First-principles data

We ran r2SCAN+D3(BJ) on GaAl2As2P [Cm] and found that its V/N is 21.7 Å³/atom. We ran PBE on TiSiC2 [P6_3mc, hexagonal] (at 4 gigapascals) and found that its ΔV/V_0 is -2.156 %. We ran PBE+D3(BJ) on SbScSe2Te [R3m] (remark: without LO-TO splitting) and found that its highest phonon wavenumber at q = 0 (without LO–TO splitting) is 255 cm-1. We ran PBEsol on Mn2CoNi intermetallic [P4/mmm, tetragonal] (shear strain of +3.6% between the [100] and [001] directions) and found that its DOS near E_F (about ±0.2 eV) is 0.848 states/eV per atom, its ⟨v_F⟩ is 2.582 10⁵ m/s, its spin polarization ratio near the Fermi energy is 39.17 %, its largest atomic spin magnetic moment is 3.169 μ_B, its E(ε) − E(0) is 5.222 meV/atom and its σ_shear is 4.140 GPa.